{"formula": "K4ZnAs2", "sg": "#166", "case": "neutral Li interstitial, simulation box of 28 atoms", "xc": "HSEsol", "remark": "doubtful", "total magnetization of the cell [Bohr magnetons]": 1}
{"formula": "α-NaFeO2-type SrHfN2", "sg": "#166", "case": "neutral vacancy on the Hf sublattice, simulation box of 28 atoms", "xc": "RPBE", "remark": "doubtful: the moment doesn't fit the electron count, so bands are partly filled on this k-mesh", "total magnetization of the cell [Bohr magnetons]": 3.309, "largest local spin magnetic moment μ_spin [Bohr magnetons]": 0.357}
{"formula": "ordered Ga0.5Al0.5N", "sg": "#156", "case": "Al-site Mg (site 2 of 2), site fraction 1/8", "xc": "DFT-r2SCAN", "remark": "doubtful: the moment doesn't fit the electron count, so bands are partly filled on this k-mesh", "total magnetization of the cell [Bohr magnetons]": 0.687, "largest local spin magnetic moment μ_spin [Bohr magnetons]": 0.147}
{"formula": "Cr3AlO4Cl4", "case": "neutral Cr vacancy (6-fold site) in a sheet, 24-atom cell", "xc": "DFT-PBE", "total magnetization of the cell [Bohr magnetons]": 12, "largest local spin magnetic moment μ_spin [Bohr magnetons]": 2.699}
{"formula": "MnRh2O4", "sg": "#141", "case": "Mn-site Fe, site fraction 1/4", "xc": "DFT-r2SCAN", "total magnetization of the cell [Bohr magnetons]": 1, "largest local spin magnetic moment μ_spin [Bohr magnetons]": 4.376}
{"formula": "ordered Mg0.75Zn0.25O", "sg": "#221", "case": "neutral H interstitial, simulation box of 32 atoms", "xc": "DFT (LDA)", "remark": "doubtful", "total magnetization of the cell [Bohr magnetons]": 0.402, "largest local spin magnetic moment μ_spin [Bohr magnetons]": 0.084}
{"formula": "xenotime yttrium phosphate", "sg": "#141", "case": "O-site F, site fraction 1/24", "xc": "DFT-r2SCAN", "total magnetization of the cell [Bohr magnetons]": 1, "largest local spin magnetic moment μ_spin [Bohr magnetons]": 0.124}
{"formula": "Sc2Ge2Te5", "sg": "P-3m1", "case": "neutral Te vacancy (next to 3 Sc), 36-atom cell", "xc": "rev-vdW-DF2", "remark": "doubtful: the moment doesn't fit the electron count, so bands are partly filled on this k-mesh", "total magnetization of the cell [Bohr magnetons]": 1.56, "largest local spin magnetic moment μ_spin [Bohr magnetons]": 0.211}